r2SCAN ΔSCF on r2SCAN+rVV10 geometries predicts that a C atom (in C12H28HfO4; bonded to 3 H and C; one of 8 alike) of reacted Hf(OiPr)4 (split into C9H21HfO3 (on O) and C3H7O (on Si)) on amorphous SiO2 with 4.1 Si-CH3 per nm² (coverage 0.34 per nm²) (remark: its lab check passed, but had no case like this; one small patch, and a learned potential made the glass; other products may be lower) has a BE(C 1s) relative to E_vac of the surface prior to adsorption (single-line experimental calibration) of 289.92 eV.